CrF₄Na (P4̄2₁m, no. 113) by r²SCAN -> ρ_calc 3.40 g cm⁻³, decomposition energy (negative if stable) 7 meV atom⁻¹, cohesive energy 4.44 eV atom⁻¹
Mn2TiO5 (P-1) by r2SCAN+U -> ρ_calc 4.67 g cm⁻³
AgBa₂FeO₆ (Fm3̄m, no. 225) by r2SCAN+U -> ρ_calc 6.72 g cm⁻³, density of states at the Fermi level 0.323 per eV per atom
palladium dichloride (Im3̄m, no. 229) by GGA-PBE -> ρ_calc 2.73 g cm⁻³, decomposition energy (negative if stable) 5 meV atom⁻¹, cohesive energy 2.73 eV atom⁻¹; vs experimental value: PdCl2 (orthorhombic, Pnnm): density 4 g/cm³ (291 K); PdCl2 (phase not stated): cohesive energy 2.83 eV per atom (heats of formation)